First-principles data

DFT (r2SCAN) gives an additional magnesium atom in the amorphous W50Si20N30 matrix (relaxed from the largest voids, mean over sites) (remark: not checked against measurements; a learned potential made the glass; the glass settled further at some sites) a solution energy referenced to bulk Mg of -0.30 eV.
DD-r2SCAN predicts that the vacancy–nitrogen complex (VGa–NO) in beta-gallium sesquioxide (on the Ga site with 4 O neighbours at a mean 1.84 Å and the O site with 3 Ga neighbours at a mean 1.87 Å, net spin 0 μB at charge +2 and 1 μB at charge +1) (remark: one charge is never the lowest (negative U); the same atoms are lower as another defect; it has rearranged away from the named sites; such values missed their lab check) has a relaxation energy in charge state +2, from the equilibrium geometry of charge state +1 of 1.75 eV, a dimensionless Huang–Rhys coupling constant S for the defect relaxing in charge state +2 from its charge +1 geometry of 41, an effective harmonic phonon energy of the q = +2 potential energy curve in the +2/+1 configuration coordinate diagram of 39 meV, a relaxation energy in charge state +1, from the equilibrium geometry of charge state +2 of 1.73 eV, a dimensionless Huang–Rhys coupling constant S for the defect relaxing in charge state +1 from its charge +2 geometry of 40 and an effective harmonic phonon energy of the q = +1 potential energy curve in the +2/+1 configuration coordinate diagram of 40 meV.